Computed values

crystal	symmetry	case	functional	remark	energy difference ΔE with respect to the P42/mnm phase [meV/atom]
wurtzite MgS	-	started as wurtzite	WC	doubtful: it includes the strain energy of another functional's geometry	-41.59
wurtzite BeO	P63mc	-	MS-B86bl	-	-11.94